First-principles data

SnIrTi$_6$ (space group Amm2) / DFT (r2SCAN) / bare plasma frequency ω$_{pl}$ 1.63 eV / Fermi-surface rms average of v$_F$ 1.45 ×10⁵ m/s / electrical resistivity times electron MFP 29.5 ×10⁻¹⁶ Ω m² / min. plasma freq. 1.51 eV / largest principal plasma frequency 1.77 eV / resistivity–mean free path product along the best axis 24.0 ×10⁻¹⁶ Ω m²
AgPd$_9$Cr$_2$ (space group P4/mmm) / DFT (r2SCAN) / E$_{form}$ -0.1 eV/atom
NbSr$_2$O$_3$N (space group Cmcm) / DFT (r2SCAN) / electric field gradient (EFG) V$_{zz}$ at strontium nuclei -5.82 ×10²¹ V/m² / EFG asymmetry (Sr) 0.25 / modulus of the strontium nuclear quadrupole coupling e²Qq/h 42.9 MHz / position of the highest-frequency peak in the strontium NQR spectrum 7.12 MHz / electric field gradient (EFG) V$_{zz}$ at niobium nuclei 2.17 ×10²¹ V/m² / EFG asymmetry (Nb) 0.05
Zn$_2$Ni$_3$Ba (space group P6/mmm) / DFT (r2SCAN) / d$_{NN}$(Ni–Zn) 2.47 angstrom / d$_{NN}$(Ba–Zn) 3.13 angstrom
Ca2PdGa3 (space group Cm) / DFT (r2SCAN) / interband contribution to ε$_2$ at 3 eV 10 / interband contribution to ε$_2$ at 5 eV 5.4
Be$_2$Zn$_2$K$_2$Si$_3$O$_{11}$ (space group Imma) / DFT (r2SCAN) / energy separation ΔE to the next valence band 0.00 eV
Ca$_4$C$_3$S (space group P1) / DFT (r2SCAN) / reflectance at 450 nm 27 % / reflectance at 550 nm 25 % / reflectance at 633 nm 23 % / reflectance at 650 nm 24 %
WBaTeO$_5$F$_2$ (space group P2$_1$/c) / r²SCAN shifted to the HSE06 gap / direct-transition absorption onset at α = 1 × 10⁴ cm⁻¹ 4.76 eV / calculated optical absorption onset relative to E$_g$ 0.21 eV / direct-transition absorption onset at α = 10 × 10⁴ cm⁻¹ 4.93 eV / α$_{dir}$(589 nm) 0.00 per μm / η$_{max}$ of an ideal 0.5 μm thick solar cell (direct transitions only) 0.0 %
Bi$_2$Sr$_6$AsN (space group P2$_1$/c) / r²SCAN+rVV10 / B/G ratio 1.83 / longitudinal sound velocity 3.61 km s⁻¹ / transverse wave speed c$_T$ 2.03 km s⁻¹ / average sound velocity 2.26 km s⁻¹ / characteristic Debye temperature Θ 209 K / minimum lattice thermal conductivity 0.41 W/(m·K)
Hf$_2$CuNaSe$_5$ (space group Cmcm) / DFT (r2SCAN) / electric field gradient (EFG) V$_{zz}$ at sodium nuclei 0.186 ×10²¹ V/m² / EFG asymmetry (Na) 0.19 / modulus of the sodium nuclear quadrupole coupling e²Qq/h 0.468 MHz / position of the highest-frequency peak in the sodium NQR spectrum 0.235 MHz / electric field gradient (EFG) V$_{zz}$ at copper nuclei -0.85 ×10²¹ V/m² / EFG asymmetry (Cu) 0.02
Mg14CrSn (space group Amm2) / DFT (r2SCAN) / DOS at E$_F$ 0.39 per eV per atom
Sr2Au3Sn4Ge (space group P-4m2) / DFT (r2SCAN) / ρ 8.59 g/cm3
PuLiKBr$_6$ (space group P$\bar{3}$1c) / r²SCAN+rVV10 / E above hull 25 meV atom⁻¹ / crystal binding energy relative to isolated atoms 3.40 eV/atom / ρ 4.25 g/cm3 / formation energy with SOC -1.722 eV/atom
In$_2$ScRbBr$_6$ (space group R$\bar{3}$) / r²SCAN+rVV10 / E above hull 43 meV atom⁻¹ / crystal binding energy relative to isolated atoms 3.38 eV/atom / ρ 3.92 g/cm3
C$_7$H$_{10}$Cl$_3$NO$_4$ (space group P3$_1$) / r²SCAN+rVV10 shifted to the HSE06 gap / n$_o$(589 nm) 1.63 / refractive index along the c axis at 589 nm 1.67
La2NiRhZn4 (space group Amm2) / DFT (r2SCAN) / DOS at E$_F$ 0.48 per eV per atom
P-AuBr / r²SCAN + SOC / spin-orbit-induced spin splitting in the valence band 0.00 meV / valence-band spin-splitting coefficient α 0.00 eV Å / energy separation of the spin-split conduction bands 0.00 meV / conduction-band spin-splitting coefficient α 0.00 eV Å
SnAl$_5$Ba$_5$ (space group P$\bar{6}$m2) / DFT (r2SCAN) / 5p-projected electron count per Ba site in the occupied bands 6.0 / occupied Ba 5p band center relative to the Fermi level -14.06 eV / 3p-projected electron count per Al site in the occupied bands 2.6 / occupied Al 3p band center relative to the Fermi level -2.14 eV / 5s-projected electron count per Sn site in the occupied bands 1.7 / occupied Sn 5s band center relative to the Fermi level -6.25 eV
CuRaO$_2$ (space group Cmcm) / r²SCAN+U / mean atomic volume 18 Å^3/atom
MnIrZn2 (space group I4/mmm) / DFT (r2SCAN) / interband contribution to ε$_2$ at 0.5 eV 18 / interband contribution to ε$_2$ at 0.75 eV 13 / interband contribution to ε$_2$ at 1 eV 12 / interband contribution to ε$_2$ at 1.25 eV 13 / interband contribution to ε$_2$ at 1.5 eV 12 / interband contribution to ε$_2$ at 2 eV 18
Sn$_2$Ni$_3$La (space group P$\bar{6}$2m) / DFT (r2SCAN) / DOS at E$_F$ 0.59 per eV per atom
Sc$_3$C (space group R$\bar{3}$m) / DFT (r2SCAN) / E$_{form}$ -0.4 eV/atom
La2Au5Al5 (space group Pmmm) / DFT (r2SCAN) / mean atomic volume 20 Å^3/atom
V$_8$Nb$_3$Sb (space group P3m1) / DFT (r2SCAN) / ρλ along the worst axis 37.2 ×10⁻¹⁶ Ω m²